Computed values

| Formula | Symmetry | Method | Formation energy [eV per atom] |
|---|---|---|---|
| ScBN2 | P-3m1 | rVV10 | -0.17 |